DFT results

We ran DFT (r2SCAN) on tetragonal Pt9AgZn2 (P4/mmm, tetragonal) and found that its resistivity times mean free path along worst axis is 9.90 ×10⁻¹⁶ Ω m². We ran DFT (r2SCAN) on tetragonal CaNi4As2 (P42/mnm, tetragonal) and found that its theoretical band gap is 0.00 eV. We ran DFT (r2SCAN) on YPd4CuZn2 (R-3m) and found that its width of hyperbolic range is 0.00 eV and its mean interband ε2 from 800 to 2500 nm is 33. When MgIn4Ga (Pmmm) is calculated with DFT (r2SCAN), the plasma frequency is 7.95 eV, the rms Fermi velocity is 12.4 ×10⁵ m/s, the resistivity times mean free path is 10.1 ×10⁻¹⁶ Ω m², the lowest plasma frequency is 6.99 eV, the highest plasma frequency is 9.12 eV and the resistivity times mean free path along best axis is 8.14 ×10⁻¹⁶ Ω m². When C7H12Cl2O (P-1) is calculated with r2SCAN+rVV10, the electrons per atom (filled shells, Cl 3p) is 5.1 and the band centre from the valence band top (filled shells, Cl 3p) is -2.85 eV. When monoclinic Na3Cd2HfO6 (C2/m, monoclinic) is calculated with hybrid DFT (HSE06), the theoretical least direct gap is 0.33 eV. We ran DFT (r2SCAN) on HfRuGe (P-62m) and found that its quadrupole coupling size (Ru) is 25.3 MHz and its highest NQR line (Ru) is 7.54 MHz. We ran DFT (r2SCAN) on Au2Ga13 (P-1) and found that its mean Bader charge (Au) is -1.01 e and its mean Bader charge (Ga) is 0.15 e. We ran DFT (r2SCAN) on L12 CrPt3 (Pm-3m) and found that its interband ε2 (0.5 eV) is 90, its interband ε2 (0.75 eV) is 106, its interband ε2 (1 eV) is 80, its interband ε2 (1.25 eV) is 54, its interband ε2 (1.5 eV) is 38 and its interband ε2 (2 eV) is 25. We ran r2SCAN+rVV10 on orthorhombic Sc4SeBr6 (Pbam, orthorhombic) and found that its volume is 28.2 Å³ per atom. We ran hybrid DFT (HSE06) on NaPb2BiBr8 (P2/m) and found that its theoretical least direct gap is 3.40 eV, its theoretical band gap with spin-orbit coupling is 2.19 eV and its theoretical least direct gap with spin-orbit coupling is 2.41 eV. When orthorhombic Zr4CuC2 (Cmcm, orthorhombic) is calculated with DFT (r2SCAN), the mean interband ε2 from 800 to 2500 nm is 32. We ran DFT (r2SCAN) on Rb3KRh2O6 (C2/m) and found that its mean Bader basin volume (Rb) is 27.8 Å³, its mean Bader basin volume (K) is 19.2 Å³, its mean Bader basin volume (Rh) is 22.7 Å³ and its mean Bader basin volume (O) is 19.1 Å³. When CaSnGe (P3m1) is calculated with DFT (r2SCAN), the colour CIELAB (L*) is 77, the colour CIELAB (a*) is -4, the colour CIELAB (b*) is -1 and the colour CIELAB (C*) is 4. We ran DFT (r2SCAN) on hexagonal Lu2TlC (P63/mmc, hexagonal) and found that its nearest neighbours (Lu–C) is 2.41 Å and its nearest neighbours (Lu–Tl) is 3.33 Å. We ran DFT (r2SCAN) on rhombohedral Tl2Mo9S11 (R-3, rhombohedral) and found that its electrons per atom (filled shells, Tl 6s) is 1.9, its band centre from the Fermi level (filled shells, Tl 6s) is -5.03 eV, its electrons per atom (filled shells, Tl 6p) is 0.9, its electrons per atom (filled shells, Mo 4d) is 5.1, its band centre from the Fermi level (filled shells, Mo 4d) is -2.67 eV and its electrons per atom (filled shells, S 3p) is 4.5. We ran r2SCAN+rVV10 on monoclinic Tl2PmP2S7 (C2/m, monoclinic) and found that its distance to the next valence band is 0.03 eV. When tetragonal Ca2Cu4ZnGe3 (P-4m2, tetragonal) is calculated with DFT (r2SCAN), the formation energy is -0.36 eV per atom. When tetragonal BaCu9Ge4 (I4/mcm, tetragonal) is calculated with DFT (r2SCAN), the colour CIELAB (L*) is 84, the colour CIELAB (a*) is -3, the colour CIELAB (b*) is 8 and the colour CIELAB (C*) is 9. When monoclinic AgV3O8 (C2/m, monoclinic) is calculated with DFT (r2SCAN) (remark: elastically unstable), the elastic constant (C46) is 26.0 GPa. We ran DFT (r2SCAN) on rhombohedral TlAtO3 (R3m, rhombohedral) and found that its mean Bader charge (Tl) is 0.78 e, its mean Bader charge (At) is 2.75 e and its mean Bader charge (O) is -1.18 e. When TlCeMgCl6 (P-31c) is calculated with r2SCAN+U, the nearest neighbours (Mg–Cl) is 2.52 Å, the nearest neighbours (Ce–Cl) is 2.77 Å and the nearest neighbours (Tl–Cl) is 3.22 Å. We ran DFT (r2SCAN) on BaCaF5 (Pmmm) and found that its nearest neighbours (F–F) is 1.99 Å, its nearest neighbours (Ca–F) is 2.29 Å and its nearest neighbours (Ba–F) is 2.68 Å. We ran r2SCAN+U+rVV10 on monoclinic LiTiI4 (P2/m, monoclinic) and found that its volume is 33.0 Å³ per atom.